Simulation summary

* MoOSe (P2₁3): DFT (PBEsol) lattice constant a 5.562 Å, density ρ 7.370 g/cm^3, mean NN distance 2.232 Å, shortest interatomic distance 2.057 Å